First-principles data

## amorphous Ga-Zn mixed oxide with a molar Ga-to-Zn ratio of 5:1, O atom (bonded to 3 Ga at 1.84 to 1.89 Å), no defects, quench #4
LAK on r2SCAN geometries results
remark: such values missed their lab check; a learned potential made the glass
¹⁷O quadrupole coupling C_Q (eQV_zz/h): 5.22 MHz

## amorphous In-Zn mixed oxide with a molar In-to-Zn ratio of 2:1, O atom (bonded to 2 In and 2 Zn; 3.91 Å from the defect) at an O vacancy holding two H (charge +2; as one H on metal and a hydroxyl; the missing O was bonded to 4 In; nearest metals In at 2.1 Å, In at 2.3 Å, In at 2.3 Å, In at 2.7 Å and Zn at 3.7 Å)
HSE06 on r2SCAN geometries results
remark: such values missed their lab check; a learned potential made the glass
¹⁷O quadrupole coupling C_Q (eQV_zz/h): 2.52 MHz